crystal; system; theory; remark; calculated mean energy of the majority-spin Bi p level in the gap (above the valence band edge) [eV]; calculated bottom of the majority-spin Bi p level in the gap (above the valence band edge) [eV]; calculated top of the majority-spin Bi p level in the gap (above the valence band edge) [eV]; electron filling of the majority-spin bismuth p level in the bandgap [%]; share on Bi of the majority-spin Bi p level in the gap [%]
4H polytype of SiC (P6₃mc) with bismuth substituted for 2.78% of its carbon atoms (1.3×10²¹ dopants per cm³); dopants: neutral and periodic, site: hexagonal, neighbors: 4 Si, lattice: undoped r2SCAN, site symmetry: 3m, SOC: off; DFT (r2SCAN); "not checked against measurements; another form is close in energy, and other methods may prefer it; the valence band edge is ill-defined"; 0.28; -0.35; 0.92; 100; 29
4H polytype of SiC (P6₃mc) with bismuth substituted for 6.25% of its carbon atoms (3.0×10²¹ dopants per cm³); dopants: neutral and periodic, site: hexagonal, neighbors: 4 Si, lattice: undoped r2SCAN, site symmetry: 3m, SOC: off; LAK on r2SCAN geometries; "not checked against measurements; another form is close in energy, and other methods may prefer it; the valence band edge is ill-defined"; 0.29; 0.020; 0.58; 100; 34